| Compound | Case | Functional | Remark | Calculated dopant-induced band-gap change ΔE$_{g}$ between host-derived band edges [eV] |
|---|---|---|---|---|
| Nb-doped 2H-MoTe$_{2}$ (P63/mmc) with 2% of Mo sites substituted (2.6×10²⁰ cm⁻³) | layered bulk, neutral dopants in a periodic supercell, undoped r2SCAN+rVV10 lattice parameters, without SOC | r2SCAN on r2SCAN+rVV10 geometries | the same calculation in HSE06 missed its lab check | -0.015 |
| Zn-substituted GaAlAs$_{2}$ (P-4m2, 6.25% of Al atoms replaced, dopant density 6.8×10²⁰ cm⁻³) | ordered alloy, neutral dopants in a periodic supercell, undoped r2SCAN lattice parameters, without SOC | TASK on r2SCAN geometries | the same calculation in HSE06 missed its lab check | -0.061 |